DFT results

1. BN [F-43m], C on N's site next to a vacancy of B, charge -1, nearly C3v symmetry: PBEsol at r2SCAN's lattice average distance between the defect C atom and 3 neighboring B atoms 1.554 Å